Calculated properties

amorphous mixed oxide of indium, gallium and zinc in the atomic proportions 1:1:4, O atom (neighbours Zn at 1.88 Å (which has 4 O), In at 2.06 Å (3 O), In at 2.14 Å (5 O); 2.91 Å from the defect) at an O vacancy with one H 3.6 Å away (charge 0; as H on metal; the missing O was bonded to 2 In and 2 Zn; the metals nearest to the vacant site are In at 1.9 Å, In at 2.2 Å, Zn at 2.3 Å, Zn at 2.5 Å and In at 3.5 Å); LAK on r2SCAN geometries (remark: not checked against measurements; a learned potential made the glass; it may ionize in a larger cell; this form is never the stable one in HSE06); A_iso(¹⁷O) -63.2 MHz; principal ¹⁷O HFCC (smallest in magnitude) -51.4 MHz; intermediate-magnitude principal value of the ¹⁷O hyperfine tensor -51.7 MHz; largest-magnitude ¹⁷O A-tensor principal component -86.6 MHz
amorphous ternary oxide containing gallium and zinc in a mole ratio of 5 to 1, O atom (neighbours Ga at 1.81 Å (which has 3 O), Ga at 1.82 Å (4 O), Zn at 2.05 Å (5 O); 3.06 Å from the defect) at an O vacancy holding one H (charge 0; as H on metal; the missing O was bonded to 2 Ga and 1 Zn; nearest metals Ga at 1.6 Å, Ga at 1.9 Å, Zn at 2.3 Å, Ga at 3.0 Å and Ga at 3.3 Å); DFT-r2SCAN (remark: not checked against measurements; a learned potential made the glass; this form is never the stable one in HSE06); A_iso(¹⁷O) -25.7 MHz; principal ¹⁷O HFCC (smallest in magnitude) -13.8 MHz; intermediate-magnitude principal value of the ¹⁷O hyperfine tensor -14.2 MHz; largest-magnitude ¹⁷O A-tensor principal component -49.2 MHz
amorphous ternary oxide containing indium and gallium in a mole ratio of 1 to 5, O atom (neighbours Ga at 1.87 Å (which has 4 O), Ga at 1.89 Å (4 O), In at 2.17 Å (4 O); 6.4 Å from the defect) at an O vacancy holding one H (charge 0; as H on metal; the missing O was bonded to 1 In and 2 Ga; nearest metals Ga at 1.9 Å, In at 2.2 Å, Ga at 2.3 Å, Ga at 3.1 Å and Ga at 3.5 Å); HSE06 on r2SCAN geometries (remark: not checked against measurements; a learned potential made the glass; this form is never the stable one in HSE06); A_iso(¹⁷O) -68.5 MHz; principal ¹⁷O HFCC (smallest in magnitude) -59.2 MHz; intermediate-magnitude principal value of the ¹⁷O hyperfine tensor -59.2 MHz; largest-magnitude ¹⁷O A-tensor principal component -87.1 MHz
amorphous In-Ga-Zn oxide (In:Ga:Zn = 1:1:2), O atom (neighbours Zn at 1.99 Å (which has 5 O), In at 2.15 Å (6 O), In at 2.16 Å (5 O); 3.19 Å from the defect) at an O vacancy with one H 3.6 Å away (charge 0; as H on metal; the missing O was bonded to 1 In, 1 Ga and 2 Zn; the metals nearest to the vacant site are In at 2.0 Å, In at 2.0 Å, Zn at 2.1 Å, Ga at 2.6 Å and Zn at 3.3 Å); LAK on r2SCAN geometries (remark: not checked against measurements; a learned potential made the glass; it may ionize in a larger cell; this form is never the stable one in HSE06); A_iso(¹⁷O) -45.6 MHz; principal ¹⁷O HFCC (smallest in magnitude) -38.4 MHz; intermediate-magnitude principal value of the ¹⁷O hyperfine tensor -38.6 MHz; largest-magnitude ¹⁷O A-tensor principal component -59.7 MHz
amorphous mixed oxide of indium, gallium and zinc in the atomic proportions 1:3:6, O atom (neighbours Ga at 1.84 Å (which has 3 O), Zn at 1.94 Å (4 O), In at 2.08 Å (5 O); 2.92 Å from the defect) at an O vacancy holding one H (charge 0; as H on metal; the missing O was bonded to 2 Ga and 1 Zn; nearest metals Ga at 1.7 Å, Zn at 2.0 Å, Ga at 2.3 Å, Zn at 3.2 Å and Ga at 3.3 Å); DFT-r2SCAN (remark: not checked against measurements; a learned potential made the glass; this form is never the stable one in HSE06); A_iso(¹⁷O) -34.8 MHz; principal ¹⁷O HFCC (smallest in magnitude) -17.1 MHz; intermediate-magnitude principal value of the ¹⁷O hyperfine tensor -17.6 MHz; largest-magnitude ¹⁷O A-tensor principal component -69.8 MHz
amorphous In-Ga-Zn oxide (In:Ga:Zn = 4:2:3), O atom (neighbours Zn at 1.88 Å (which has 3 O), Zn at 1.97 Å (4 O), In at 2.00 Å (4 O); 2.32 Å from the defect) at an O vacancy holding one H (charge 0; as H on metal; the missing O was bonded to 2 In and 1 Zn; nearest metals Zn at 1.9 Å, In at 1.9 Å, In at 2.9 Å, In at 2.9 Å and Ga at 3.2 Å); HSE06 on r2SCAN geometries (remark: not checked against measurements; a learned potential made the glass; this form is never the stable one in HSE06); A_iso(¹⁷O) -13.0 MHz; principal ¹⁷O HFCC (smallest in magnitude) -3.5 MHz; intermediate-magnitude principal value of the ¹⁷O hyperfine tensor -4.1 MHz; largest-magnitude ¹⁷O A-tensor principal component -31.4 MHz
amorphous mixed oxide of indium, gallium and zinc in the atomic proportions 1:3:2, O atom (neighbours Ga at 1.86 Å (which has 3 O), In at 2.08 Å (4 O), In at 2.15 Å (5 O); 2.6 Å from the defect) at an O vacancy holding one H (charge 0; as H on metal; the missing O was bonded to 1 In and 2 Ga; nearest metals Ga at 1.7 Å, In at 2.2 Å, Ga at 2.8 Å, Ga at 2.8 Å and Ga at 3.3 Å); LAK on r2SCAN geometries (remark: not checked against measurements; a learned potential made the glass; this form is never the stable one in HSE06); A_iso(¹⁷O) -52.8 MHz; principal ¹⁷O HFCC (smallest in magnitude) -39.8 MHz; intermediate-magnitude principal value of the ¹⁷O hyperfine tensor -40.0 MHz; largest-magnitude ¹⁷O A-tensor principal component -78.7 MHz
InGaZnO₄ (amorphous), O atom (neighbours Zn at 1.95 Å (which has 5 O), Ga at 2.06 Å (5 O), In at 2.10 Å (5 O), In at 2.21 Å (6 O); 2.57 Å from the defect) at an O vacancy with one H 2.9 Å away (charge 0; as H on metal; the missing O was bonded to 3 In and 1 Ga; the metals nearest to the vacant site are In at 1.8 Å, In at 2.2 Å, Ga at 2.2 Å, In at 3.4 Å and In at 3.6 Å); HSE06 on r2SCAN geometries (remark: not checked against measurements; a learned potential made the glass; it may ionize in a larger cell; this form is never the stable one in HSE06); A_iso(¹⁷O) -30.1 MHz; principal ¹⁷O HFCC (smallest in magnitude) -20.0 MHz; intermediate-magnitude principal value of the ¹⁷O hyperfine tensor -20.5 MHz; largest-magnitude ¹⁷O A-tensor principal component -49.9 MHz
amorphous mixed oxide of indium, gallium and zinc in the atomic proportions 1:2:1, O atom (neighbours Ga at 1.85 Å (which has 4 O), Ga at 2.03 Å (5 O), In at 2.21 Å (4 O); 3.55 Å from the defect) at an O vacancy with one H 3.4 Å away (charge 0; as H on metal; the missing O was bonded to 1 In, 2 Ga and 1 Zn; the metals nearest to the vacant site are In at 1.8 Å, Zn at 2.0 Å, Ga at 2.5 Å, Ga at 3.2 Å and Ga at 3.3 Å); LAK on r2SCAN geometries (remark: not checked against measurements; a learned potential made the glass; this form is never the stable one in HSE06); A_iso(¹⁷O) -33.2 MHz; principal ¹⁷O HFCC (smallest in magnitude) -22.6 MHz; intermediate-magnitude principal value of the ¹⁷O hyperfine tensor -22.7 MHz; largest-magnitude ¹⁷O A-tensor principal component -54.1 MHz
amorphous mixed oxide of indium, gallium and zinc in the atomic proportions 3:2:1, O atom (neighbours Ga at 1.82 Å (which has 3 O), In at 2.15 Å (5 O), In at 2.20 Å (6 O); 3.65 Å from the defect) at an O vacancy holding one H (charge 0; as H on metal; the missing O was bonded to 1 In, 1 Ga and 2 Zn; nearest metals Zn at 1.9 Å, Ga at 1.9 Å, Zn at 2.4 Å, In at 2.4 Å and Ga at 2.6 Å); HSE06 on r2SCAN geometries (remark: not checked against measurements; a learned potential made the glass; this form is never the stable one in HSE06); A_iso(¹⁷O) -26.0 MHz; principal ¹⁷O HFCC (smallest in magnitude) -13.5 MHz; intermediate-magnitude principal value of the ¹⁷O hyperfine tensor -13.8 MHz; largest-magnitude ¹⁷O A-tensor principal component -50.8 MHz
amorphous In-Ga-Zn oxide (In:Ga:Zn = 3:1:2), O atom (neighbours Ga at 1.85 Å (which has 3 O), Zn at 1.95 Å (4 O), In at 2.08 Å (5 O); 3.04 Å from the defect) at an O vacancy with one H 2.2 Å away (charge 0; as H on metal; the missing O was bonded to 2 In and 1 Ga; the metals nearest to the vacant site are Ga at 1.7 Å, In at 2.0 Å, In at 2.4 Å, Ga at 3.4 Å and Zn at 3.5 Å); DFT-r2SCAN (remark: not checked against measurements; a learned potential made the glass; this form is never the stable one in HSE06); A_iso(¹⁷O) -53.9 MHz; principal ¹⁷O HFCC (smallest in magnitude) -44.8 MHz; intermediate-magnitude principal value of the ¹⁷O hyperfine tensor -45.3 MHz; largest-magnitude ¹⁷O A-tensor principal component -71.7 MHz
amorphous ternary oxide containing gallium and zinc in a mole ratio of 1 to 5, O atom (neighbours Ga at 1.89 Å (which has 3 O), Zn at 1.94 Å (4 O), Zn at 2.08 Å (4 O), Zn at 2.18 Å (4 O); 3.07 Å from the defect) at an O vacancy holding one H (charge 0; as H on metal; the missing O was bonded to 2 Ga and 1 Zn; nearest metals Ga at 1.8 Å, Ga at 1.8 Å, Zn at 1.9 Å, Zn at 3.3 Å and Zn at 3.4 Å); HSE06 on r2SCAN geometries (remark: not checked against measurements; a learned potential made the glass; it may ionize in a larger cell; this form is never the stable one in HSE06); A_iso(¹⁷O) -62.5 MHz; principal ¹⁷O HFCC (smallest in magnitude) -51.0 MHz; intermediate-magnitude principal value of the ¹⁷O hyperfine tensor -51.8 MHz; largest-magnitude ¹⁷O A-tensor principal component -84.7 MHz
amorphous ternary oxide containing indium and zinc in a mole ratio of 1 to 5, O atom (neighbours Zn at 1.98 Å (which has 4 O), Zn at 2.02 Å (4 O), Zn at 2.02 Å (4 O), In at 2.13 Å (4 O); 4.78 Å from the defect) at an O vacancy holding one H (charge 0; as H on metal; the missing O was bonded to 1 In and 3 Zn; nearest metals Zn at 1.9 Å, Zn at 2.2 Å, Zn at 2.2 Å, In at 2.7 Å and Zn at 3.1 Å); HSE06 on r2SCAN geometries (remark: not checked against measurements; a learned potential made the glass; it may ionize in a larger cell; this form is never the stable one in HSE06); A_iso(¹⁷O) -41.6 MHz; principal ¹⁷O HFCC (smallest in magnitude) -32.1 MHz; intermediate-magnitude principal value of the ¹⁷O hyperfine tensor -32.3 MHz; largest-magnitude ¹⁷O A-tensor principal component -60.4 MHz
Ga₂O₃ (amorphous), O atom (neighbours Ga at 1.84 Å (which has 4 O), Ga at 1.92 Å (5 O), Ga at 1.98 Å (3 O); 3.33 Å from the defect) at an O vacancy holding one H (charge 0; as H on metal; the missing O was bonded to 3 Ga; nearest metals Ga at 1.7 Å, Ga at 2.5 Å, Ga at 2.7 Å, Ga at 3.2 Å and Ga at 3.7 Å); HSE06 on r2SCAN geometries (remark: not checked against measurements; a learned potential made the glass; this form is never the stable one in HSE06); A_iso(¹⁷O) -93.0 MHz; principal ¹⁷O HFCC (smallest in magnitude) -82.0 MHz; intermediate-magnitude principal value of the ¹⁷O hyperfine tensor -82.0 MHz; largest-magnitude ¹⁷O A-tensor principal component -114 MHz
amorphous mixed oxide of indium, gallium and zinc in the atomic proportions 2:3:1, O atom (neighbours Ga at 1.89 Å (which has 5 O), Zn at 1.99 Å (5 O), In at 2.07 Å (3 O); 2.92 Å from the defect) at an O vacancy holding one H (charge 0; as H on metal; the missing O was bonded to 1 In and 2 Ga; nearest metals Ga at 1.8 Å, Ga at 2.0 Å, In at 2.5 Å, In at 2.6 Å and Ga at 3.5 Å); HSE06 on r2SCAN geometries (remark: not checked against measurements; a learned potential made the glass; it may ionize in a larger cell; this form is never the stable one in HSE06); A_iso(¹⁷O) -70.9 MHz; principal ¹⁷O HFCC (smallest in magnitude) -63.1 MHz; intermediate-magnitude principal value of the ¹⁷O hyperfine tensor -63.6 MHz; largest-magnitude ¹⁷O A-tensor principal component -86.0 MHz
amorphous ternary oxide containing indium and gallium in a mole ratio of 1 to 2, O atom (neighbours Ga at 1.82 Å (which has 3 O), Ga at 1.88 Å (4 O), Ga at 2.19 Å (5 O); 2.92 Å from the defect) at an O vacancy (charge +1; the missing O was bonded to 3 Ga; nearest metals Ga at 1.6 Å, Ga at 1.8 Å, Ga at 2.1 Å, In at 3.1 Å and Ga at 3.6 Å); DFT-r2SCAN (remark: not checked against measurements; a learned potential made the glass; it may ionize in a larger cell; this form is never the stable one in HSE06); A_iso(¹⁷O) -50.9 MHz; principal ¹⁷O HFCC (smallest in magnitude) -40.5 MHz; intermediate-magnitude principal value of the ¹⁷O hyperfine tensor -40.9 MHz; largest-magnitude ¹⁷O A-tensor principal component -71.3 MHz